Task: estimate the LDA result for Li2P2S6 in C2/m.
Answer: depth of absorption at 30.4 nm by TDDFT 342.1 nm, depth of absorption at 58.4 nm by TDDFT 19.7 nm, reflectance at 30.4 nm by TDDFT 0.20 %, reflectance at 58.4 nm by TDDFT 8.3 % and depth of absorption at 30.4 nm over that at 58.4 nm 17.3

Task: estimate the LDA result for CsAlCl4 in I4_1/a.
Answer: depth of absorption at 30.4 nm by TDDFT 216.6 nm, depth of absorption at 58.4 nm by TDDFT 13.1 nm, reflectance at 30.4 nm by TDDFT 0.27 %, reflectance at 58.4 nm by TDDFT 7.3 % and depth of absorption at 30.4 nm over that at 58.4 nm 16.6

Q: What does LDA give for WRuB2 in Amm2?
A: The depth of absorption at 30.4 nm by TDDFT is 15.0 nm, the depth of absorption at 58.4 nm by TDDFT is 5.4 nm, the reflectance at 30.4 nm by TDDFT is 0.93 % and the reflectance at 58.4 nm by TDDFT is 31.4 %.

Q: What does LDA give for Li3PS4 in I-42m?
A: The depth of absorption at 30.4 nm by TDDFT is 422.8 nm, the depth of absorption at 58.4 nm by TDDFT is 23.0 nm, the reflectance at 30.4 nm by TDDFT is 0.15 %, the reflectance at 58.4 nm by TDDFT is 7.1 % and the depth of absorption at 30.4 nm over that at 58.4 nm is 18.4.

Task: estimate the LDA result for RaMgCl4 in I4_1/a.
Answer: depth of absorption at 30.4 nm by TDDFT 250.5 nm, depth of absorption at 58.4 nm by TDDFT 10.7 nm, reflectance at 30.4 nm by TDDFT 0.24 %, reflectance at 58.4 nm by TDDFT 9.9 % and depth of absorption at 30.4 nm over that at 58.4 nm 23.5

Task: estimate the r²SCAN result for ScRu2Al in P4/mmm.
Answer: depth of absorption at 30.4 nm by TDDFT 13.4 nm, depth of absorption at 58.4 nm by TDDFT 8.5 nm, reflectance at 30.4 nm by TDDFT 1.59 % and reflectance at 58.4 nm by TDDFT 14.4 %

Task: estimate the r²SCAN result for rhombohedral BiAlO3 in R3c.
Answer: depth of absorption at 30.4 nm by TDDFT 16.0 nm, depth of absorption at 58.4 nm by TDDFT 8.6 nm, reflectance at 30.4 nm by TDDFT 0.73 % and reflectance at 58.4 nm by TDDFT 15.6 %

Task: estimate the r²SCAN result for Re8RuAl2Si3 in P4mm.
Answer: depth of absorption at 30.4 nm by TDDFT 37.4 nm and reflectance at 58.4 nm by TDDFT 37.6 %

Q: What does r²SCAN give for AlB2-type NbB2?
A: The depth of absorption at 30.4 nm by TDDFT is 8.1 nm, the depth of absorption at 58.4 nm by TDDFT is 7.2 nm, the reflectance at 30.4 nm by TDDFT is 2.96 % and the reflectance at 58.4 nm by TDDFT is 39.8 %.

Q: What does LDA give for cubic KMgCl3?
A: The depth of absorption at 30.4 nm by TDDFT is 106.8 nm, the depth of absorption at 58.4 nm by TDDFT is 12.7 nm, the reflectance at 30.4 nm by TDDFT is 0.47 %, the reflectance at 58.4 nm by TDDFT is 5.2 % and the depth of absorption at 30.4 nm over that at 58.4 nm is 8.4.

Q: What does LDA give for CLYC (Cs2LiYCl6)?
A: The depth of absorption at 30.4 nm by TDDFT is 78.5 nm, the depth of absorption at 58.4 nm by TDDFT is 11.8 nm, the reflectance at 30.4 nm by TDDFT is 0.51 %, the reflectance at 58.4 nm by TDDFT is 11.4 % and the depth of absorption at 30.4 nm over that at 58.4 nm is 6.6.

Q: What does r²SCAN give for RhPt in P4/mmm?
A: The depth of absorption at 30.4 nm by TDDFT is 10.4 nm, the depth of absorption at 58.4 nm by TDDFT is 3.7 nm, the reflectance at 30.4 nm by TDDFT is 2.67 % and the reflectance at 58.4 nm by TDDFT is 26.9 %.

Q: What does r²SCAN give for BaMnS3 in P6_3/mmc?
A: The depth of absorption at 30.4 nm by TDDFT is 83.3 nm, the depth of absorption at 58.4 nm by TDDFT is 6.7 nm, the reflectance at 30.4 nm by TDDFT is 0.46 %, the reflectance at 58.4 nm by TDDFT is 22.4 % and the depth of absorption at 30.4 nm over that at 58.4 nm is 12.5.

Q: What does LDA give for VW4 in I4/m?
A: The depth of absorption at 30.4 nm by TDDFT is 12.8 nm, the depth of absorption at 58.4 nm by TDDFT is 5.8 nm, the reflectance at 30.4 nm by TDDFT is 1.09 % and the reflectance at 58.4 nm by TDDFT is 43.0 %.

Task: estimate the r²SCAN result for W2AlB6 in R-3m.
Answer: depth of absorption at 30.4 nm by TDDFT 28.2 nm, depth of absorption at 58.4 nm by TDDFT 6.9 nm, reflectance at 30.4 nm by TDDFT 0.38 % and reflectance at 58.4 nm by TDDFT 44.1 %

Q: What does LDA give for BaBe2Cl6 in P-1?
A: The depth of absorption at 30.4 nm by TDDFT is 163.9 nm, the depth of absorption at 58.4 nm by TDDFT is 8.1 nm, the reflectance at 30.4 nm by TDDFT is 0.45 %, the reflectance at 58.4 nm by TDDFT is 15.3 % and the depth of absorption at 30.4 nm over that at 58.4 nm is 20.3.

Task: estimate the r²SCAN result for β-SiC.
Answer: depth of absorption at 30.4 nm by TDDFT 49.5 nm, depth of absorption at 58.4 nm by TDDFT 9.7 nm, reflectance at 30.4 nm by TDDFT 0.80 % and reflectance at 58.4 nm by TDDFT 44.9 %

Q: What does LDA give for Ti2Rh6B in Fm-3m?
A: The depth of absorption at 30.4 nm by TDDFT is 8.3 nm, the depth of absorption at 58.4 nm by TDDFT is 5.3 nm, the reflectance at 30.4 nm by TDDFT is 2.39 % and the reflectance at 58.4 nm by TDDFT is 22.6 %.

Q: What does LDA give for La2Rh5B4 in Fmmm?
A: The depth of absorption at 30.4 nm by TDDFT is 17.4 nm, the depth of absorption at 58.4 nm by TDDFT is 6.8 nm, the reflectance at 30.4 nm by TDDFT is 1.5 % and the reflectance at 58.4 nm by TDDFT is 13.3 %.

Q: What does LDA give for MoRe2B4C in P3m1?
A: The depth of absorption at 30.4 nm by TDDFT is 19.9 nm, the depth of absorption at 58.4 nm by TDDFT is 5.3 nm, the reflectance at 30.4 nm by TDDFT is 0.89 % and the reflectance at 58.4 nm by TDDFT is 44.1 %.

Task: estimate the LDA result for Li2S in P4/nmm.
Answer: depth of absorption at 30.4 nm by TDDFT 651.8 nm, depth of absorption at 58.4 nm by TDDFT 29.8 nm, reflectance at 30.4 nm by TDDFT 0.08 %, reflectance at 58.4 nm by TDDFT 3.9 % and depth of absorption at 30.4 nm over that at 58.4 nm 21.9

Q: What does LDA give for PoCl4 in I41/amd?
A: The depth of absorption at 30.4 nm by TDDFT is 128.1 nm, the depth of absorption at 58.4 nm by TDDFT is 11.6 nm, the reflectance at 30.4 nm by TDDFT is 0.25 %, the reflectance at 58.4 nm by TDDFT is 9.3 % and the depth of absorption at 30.4 nm over that at 58.4 nm is 11.0.

Task: estimate the LDA result for MgBeS2 in I-42d.
Answer: depth of absorption at 30.4 nm by TDDFT 371.0 nm, depth of absorption at 58.4 nm by TDDFT 24.4 nm, reflectance at 30.4 nm by TDDFT 0.16 %, reflectance at 58.4 nm by TDDFT 6.8 % and depth of absorption at 30.4 nm over that at 58.4 nm 15.2

Q: What does LDA give for AlSi6P in R3m?
A: The depth of absorption at 30.4 nm by TDDFT is 244.6 nm, the depth of absorption at 58.4 nm by TDDFT is 90.1 nm, the reflectance at 30.4 nm by TDDFT is 0.16 %, the reflectance at 58.4 nm by TDDFT is 4.9 % and the depth of absorption at 30.4 nm over that at 58.4 nm is 2.7.